Simulation summary

formula  case  method  remark  result
dissociation of adsorbed HCOOH into adsorbed COOH and H on I-precovered Mo(321) (5.4 I atoms per nm²)  surface cell area 1.11 nm²  harmonic transition-state theory on r2SCAN+rVV10//rev-vdW-DF2  the same calculation in rev-vdW-DF2 missed its lab check on clean surfaces' barriers; the layer rearranges into a higher form than its reference, and a lower one may exist; no saddle, as the path falls straight to the products  decadic logarithm of the forward rate coefficient in s⁻¹ at 200 °C 10.3; decadic logarithm of the forward rate coefficient in s⁻¹ at 300 °C 10.8; decadic logarithm of the forward rate coefficient in s⁻¹ at 400 °C 11.1; log10(k_rev/s⁻¹) at 300 °C, per site at unit coverages 4.8
reaction Rh(C2H4)2(acac)* → Rh(C2H4)(acac)* + C2H4* on Rh(111) precovered with 5.7 NH per nm²  1.57 nm² cell, acac: acetylacetonate  harmonic transition-state theory on optB88-vdW//rev-vdW-DF2  the same calculation in rev-vdW-DF2 missed its lab check on clean surfaces' barriers; the barrier may be far too high, as the path may not begin at the reactant's lowest pose; DFT didn't follow the whole path; may be too fast, as any rise to the separated fragments isn't counted  decadic logarithm of the forward rate coefficient in s⁻¹ at 200 °C -1.2; decadic logarithm of the forward rate coefficient in s⁻¹ at 300 °C 1.2; decadic logarithm of the forward rate coefficient in s⁻¹ at 400 °C 2.9
cyclo[CH(O)CH2CH2CHCHCH2CH2CH]* → cyclo[CCH(O)CH2CH2CHCHCH2CH2]* + H* on Ir(100)  -  harmonic transition-state theory on optB88-vdW//rev-vdW-DF2  the same calculation in rev-vdW-DF2 missed its lab check on barriers; no saddle was found on the path  decadic logarithm of the forward rate coefficient in s⁻¹ at 200 °C 12.7; decadic logarithm of the forward rate coefficient in s⁻¹ at 300 °C 12.8; decadic logarithm of the forward rate coefficient in s⁻¹ at 400 °C 12.9; log10(k_rev/s⁻¹) at 300 °C, per site at unit coverages 4.1
reaction Ru(EtCp)(dmpd)* → Ru(CH3C(CH)CHC(CH2)CH3)(EtCp)* + H* on Ru(10-15) precovered with 11.8 H per nm²  1.69 nm² cell, dmpd: 2,4-dimethylpentadienyl  harmonic transition-state theory on optB88-vdW//rev-vdW-DF2  the same calculation in rev-vdW-DF2 missed its lab check on clean surfaces' barriers; may be too fast, as any rise to the separated fragments isn't counted  decadic logarithm of the forward rate coefficient in s⁻¹ at 200 °C 10.8; decadic logarithm of the forward rate coefficient in s⁻¹ at 300 °C 11.3; decadic logarithm of the forward rate coefficient in s⁻¹ at 400 °C 11.7; base-10 logarithm of the reaction probability per incident gas molecule at 300 °C, if not blocked by the layer 0.0
reaction Ru(tmm)(CO)3* → Ru(CO)3* + tmm* on Al-terminated RuAl(100) precovered with 6.2 CH3 per nm²  1.61 nm² cell, tmm: trimethylenemethane  harmonic transition-state theory on rev-vdW-DF2  this method missed its lab check on clean surfaces' barriers; a lower path may have been missed; DFT didn't follow the whole path; the saddle is mainly another motion than the bond's breaking; may be too fast, as any rise to the separated fragments isn't counted  decadic logarithm of the forward rate coefficient in s⁻¹ at 200 °C -3.7; decadic logarithm of the forward rate coefficient in s⁻¹ at 300 °C -1.1; decadic logarithm of the forward rate coefficient in s⁻¹ at 400 °C 0.8; base-10 logarithm of the reaction probability per incident gas molecule at 300 °C, if not blocked by the layer -13.9